First-principles data

Compound & Space group & Functional & Result \\
\hline
MgHfRhZn & F-43m & r²SCAN & electrons per atom (filled shells, Hf 5d) 3.5; band centre from the Fermi level (filled shells, Hf 5d) -2.29 eV; electrons per atom (filled shells, Rh 4d) 8.5; band centre from the Fermi level (filled shells, Rh 4d) -2.65 eV; electrons per atom (filled shells, Zn 3d) 9.9; band centre from the Fermi level (filled shells, Zn 3d) -7.54 eV \\
monoclinic Sc$_{4}$W$_{2}$Sn$_{3}$C$_{3}$ & C2/c, No. 15 & r²SCAN & electrons per atom (filled shells, Sn 5p) 2.8; band centre from the Fermi level (filled shells, Sn 5p) -3.37 eV; electrons per atom (filled shells, C 2p) 3.3; band centre from the Fermi level (filled shells, C 2p) -3.89 eV \\
FeNiPt & C2 & r²SCAN & electrons per atom (filled shells, Fe 3d) 6.5; band centre from the Fermi level (filled shells, Fe 3d) -3.46 eV; electrons per atom (filled shells, Ni 3d) 8.8; band centre from the Fermi level (filled shells, Ni 3d) -1.98 eV; electrons per atom (filled shells, Pt 5d) 9.1; band centre from the Fermi level (filled shells, Pt 5d) -3.91 eV \\
monoclinic MnIrTe$_{4}$ & P2/m, No. 10 & r2SCAN+rVV10 & electrons per atom (filled shells, Mn 3d) 5.5; band centre from the Fermi level (filled shells, Mn 3d) -3.42 eV; electrons per atom (filled shells, Ir 5d) 8.1; band centre from the Fermi level (filled shells, Ir 5d) -2.88 eV; electrons per atom (filled shells, Te 5s) 1.9; band centre from the Fermi level (filled shells, Te 5s) -11.56 eV \\
tetragonal ZrPt$_{7}$Si$_{2}$ & I4/mmm, No. 139 & r²SCAN & electrons per atom (filled shells, Zr 4d) 2.9; band centre from the Fermi level (filled shells, Zr 4d) -3.95 eV; electrons per atom (filled shells, Pt 5d) 9.0; band centre from the Fermi level (filled shells, Pt 5d) -4.07 eV; electrons per atom (filled shells, Si 3p) 2.8; band centre from the Fermi level (filled shells, Si 3p) -5.56 eV \\
monoclinic Cu$_{6}$Zn$_{3}$Ga$_{2}$ & C2/m, No. 12 & r²SCAN & electrons per atom (filled shells, Cu 3d) 9.8; band centre from the Fermi level (filled shells, Cu 3d) -3.33 eV; electrons per atom (filled shells, Zn 3d) 10; band centre from the Fermi level (filled shells, Zn 3d) -7.81 eV; electrons per atom (filled shells, Ga 4s) 1.5; band centre from the Fermi level (filled shells, Ga 4s) -7.00 eV \\
SmPd3S4 & Pm-3n & r²SCAN & electrons per atom (filled shells, Sm 5d) 1.8; electrons per atom (filled shells, Pd 4d) 9.0; band centre from the Fermi level (filled shells, Pd 4d) -3.27 eV; electrons per atom (filled shells, S 3p) 4.5; band centre from the Fermi level (filled shells, S 3p) -4.38 eV \\
hexagonal ScCu$_{2}$Zn$_{9}$ & P6/mmm, No. 191 & r²SCAN & electrons per atom (filled shells, Sc 3d) 2.3; band centre from the Fermi level (filled shells, Sc 3d) -1.70 eV; electrons per atom (filled shells, Cu 3d) 9.8; band centre from the Fermi level (filled shells, Cu 3d) -3.55 eV; electrons per atom (filled shells, Zn 3d) 10; band centre from the Fermi level (filled shells, Zn 3d) -7.75 eV \\
MgInGa6 & Pmm2 & r²SCAN & electrons per atom (filled shells, Ga 4p) 2.1; band centre from the Fermi level (filled shells, Ga 4p) -3.92 eV \\
BaPtBi2 & Cmmm & r2SCAN+rVV10 & electrons per atom (filled shells, Bi 6p) 3.6; band centre from the Fermi level (filled shells, Bi 6p) -3.03 eV \\
cubic Mg$_{2}$InGa & Fm$\bar{3}$m, No. 225 & r²SCAN & electrons per atom (filled shells, Ga 4p) 2.6; band centre from the Fermi level (filled shells, Ga 4p) -3.10 eV \\
MAX-phase Zr$_{2}$InN & - & r²SCAN & electrons per atom (filled shells, Zr 4d) 2.8; band centre from the Fermi level (filled shells, Zr 4d) -2.76 eV; electrons per atom (filled shells, In 5s) 1.1; band centre from the Fermi level (filled shells, In 5s) -5.69 eV; electrons per atom (filled shells, In 5p) 2.2; band centre from the Fermi level (filled shells, In 5p) -2.75 eV \\